Calculations on a Ga atom (bonded to 4 O; 3.66 Å from the defect) at interstitial H (charge -1; as a hydroxyl; nearest metals Zn at 2.4 Å, Ga at 2.6 Å, Zn at 2.6 Å, Ga at 2.7 Å and Zn at 2.8 Å) in amorphous oxide with a metal composition of In:Ga:Zn = 1:1:4 with r2SCAN meta-GGA (remark: such values missed their lab check; a learned potential made the glass; the structure isn't a minimum in HSE06; it may ionize in a larger cell; metals trap two of the electrons, and in HSE06 such forms are almost never as stable as charge +1; includes a lasting rearrangement of the glass) yield a ⁷¹Ga C_Q of 9.9 MHz and a quadrupolar asymmetry parameter η_Q of 0.42.

Calculations on a Ga atom (bonded to 4 O; 3.58 Å from the defect) at interstitial H (charge -1; as H on metal; nearest metals Ga at 1.7 Å, Ga at 1.9 Å, In at 3.3 Å, Ga at 3.4 Å and Ga at 3.4 Å) in a-InGaO (In:Ga = 1:2) with HSE06 on r²SCAN geometries (remark: such values missed their lab check; a learned potential made the glass; usually not the lowest form at this charge) yield a ⁷¹Ga C_Q of 14.7 MHz.

Calculations on a Ga atom (bonded to 4 O; to 5 O without the defect; 3.90 Å from the defect) at an O vacancy (charge +2; the missing O was bonded to 3 Ga; nearest metals Ga at 1.9 Å, Ga at 2.2 Å, Ga at 2.8 Å, Ga at 3.0 Å and Ga at 3.3 Å) in a-InGaO (In:Ga = 1:5) with HSE06 on r²SCAN geometries (remark: such values missed their lab check; a learned potential made the glass; includes a lasting rearrangement of the glass) yield a ⁷¹Ga C_Q of 19.9 MHz.

With r2SCAN meta-GGA, we obtain for a Ga atom (bonded to 4 O; 2.74 Å from the defect) at interstitial H (charge -1; as H on metal; nearest metals Ga at 1.5 Å, Zn at 2.2 Å, Ga at 2.7 Å, Ga at 3.0 Å and Ga at 3.3 Å) in a-GaZnO (Ga:Zn = 5:1) (remark: such values missed their lab check; a learned potential made the glass; usually not the lowest form at this charge; includes a lasting rearrangement of the glass) a ⁷¹Ga C_Q of 6.1 MHz and a quadrupolar asymmetry parameter η_Q of 0.59.

With r²SCAN with semicore states, we obtain for a Ga atom (bonded to 4 O at 1.79 to 1.92 Å) (the lower in coupling of 2 such) in a-GaZnO (Ga:Zn = 2:1) (defect-free, melt-quenched sample 7) (remark: such values missed their lab check; a learned potential made the glass) a ⁷¹Ga C_Q of -22.6 MHz.

With LAK on r²SCAN geometries, we obtain for a Ga atom (bonded to 5 O at 1.84 to 2.10 Å) in Ga2O3 with an amorphous structure (defect-free, melt-quenched sample 6) (remark: such values missed their lab check; a learned potential made the glass; the sign means little, as η is near 1) a ⁷¹Ga C_Q of 15.2 MHz.

Calculations on a Ga atom (bonded to 4 O; 2.55 Å from the defect) at interstitial H (charge -1; as a hydroxyl; nearest metals Zn at 2.3 Å, Ga at 2.5 Å, In at 2.7 Å, In at 3.0 Å and Ga at 3.1 Å) in amorphous oxide with a metal composition of In:Ga:Zn = 2:3:1 with HSE06 on r²SCAN geometries (remark: such values missed their lab check; a learned potential made the glass; it may ionize in a larger cell; metals trap two of the electrons, and in HSE06 such forms are almost never as stable as charge +1; includes a lasting rearrangement of the glass) yield a ⁷¹Ga C_Q of 13.5 MHz.

Calculations on a Ga atom (bonded to 4 O at 1.80 to 1.92 Å) in amorphous oxide with a metal composition of In:Ga:Zn = 1:4:1 (defect-free, melt-quenched sample 4) with LAK on r²SCAN geometries (remark: such values missed their lab check; a learned potential made the glass) yield a ⁷¹Ga C_Q of -19.3 MHz.